First-principles data

crystal  space group  functional  heat of formation [eV/atom]
trigonal In₄PAs₂Sb  P3m1  DFT (LDA)  -0.15
GdRhAgIn3  Pmma  PBE+U  -0.37